Computed values

Within r²SCAN, Eu₂P₂Zn (Cmc2₁) is found to have a color coordinate L* of 63, a CIELAB a* of -1, a CIELAB b* of -5 and a colour coordinate C* (CIELAB) of 5.
Within r2SCAN+rVV10, Sb₂SeY₃ (Immm) is found to have a color coordinate L* of 65, a CIELAB a* of -3, a CIELAB b* of -3 and a colour coordinate C* (CIELAB) of 4.
Al₂Cu₄La₃ (C2/m) was studied in r²SCAN, where its color coordinate L* equals 82, its CIELAB a* equals 0.00, its CIELAB b* equals 8 and its colour coordinate C* (CIELAB) equals 8.
Within r²SCAN, AgHf₃Pd₁₂ (P4/mmm) is found to have a color coordinate L* of 82, a CIELAB a* of -4, a CIELAB b* of -2 and a colour coordinate C* (CIELAB) of 4.
Au₄Sc₂YZn (R3̄m) was studied in r²SCAN, where its color coordinate L* equals 80, its CIELAB a* equals 4, its CIELAB b* equals 15 and its colour coordinate C* (CIELAB) equals 15.
Within r²SCAN, Al₃CaNi₂ (P6/mmm) is found to have a color coordinate L* of 76, a CIELAB a* of 5, a CIELAB b* of 4 and a colour coordinate C* (CIELAB) of 6.
Ga₃Tb (P6₃/mmc) was studied in r²SCAN, where its color coordinate L* equals 85, its CIELAB a* equals -1, its CIELAB b* equals 0.00 and its colour coordinate C* (CIELAB) equals 1.
AlBa₂Mg₆ (C2/m) was studied in r²SCAN, where its color coordinate L* equals 84, its CIELAB a* equals 1, its CIELAB b* equals 1 and its colour coordinate C* (CIELAB) equals 1.
Within r²SCAN, GaMgSr (P4/nmm) is found to have a color coordinate L* of 82, a CIELAB a* of -5, a CIELAB b* of 13 and a colour coordinate C* (CIELAB) of 14.
Within r²SCAN, La₂MgPt₄Sb₃ (P4̄m2) is found to have a color coordinate L* of 72, a CIELAB a* of 3, a CIELAB b* of -1 and a colour coordinate C* (CIELAB) of 3.
P₂S₃SnY₆ (C2/m) was studied in r²SCAN, where its color coordinate L* equals 60, its CIELAB a* equals 3, its CIELAB b* equals 0.00 and its colour coordinate C* (CIELAB) equals 3.
La3Au8Sn3 (Immm) was studied in r²SCAN, where its color coordinate L* equals 83, its CIELAB a* equals 1, its CIELAB b* equals 6 and its colour coordinate C* (CIELAB) equals 7.
Pt₆Sc₅Y (Cmmm) was studied in r²SCAN, where its color coordinate L* equals 78, its CIELAB a* equals -6, its CIELAB b* equals 35 and its colour coordinate C* (CIELAB) equals 36.
ordered TiNiCuGa₀.₅Al₀.₅ (P4̄m2) was studied in r²SCAN, where its color coordinate L* equals 72, its CIELAB a* equals -3, its CIELAB b* equals 0.00 and its colour coordinate C* (CIELAB) equals 3.
Within r²SCAN, Ni₅P₃Sr (Cmcm) is found to have a color coordinate L* of 79, a CIELAB a* of -3, a CIELAB b* of 9 and a colour coordinate C* (CIELAB) of 10.
B₃SiY₂ (Fmmm) was studied in r²SCAN, where its color coordinate L* equals 71, its CIELAB a* equals -1, its CIELAB b* equals -4 and its colour coordinate C* (CIELAB) equals 4.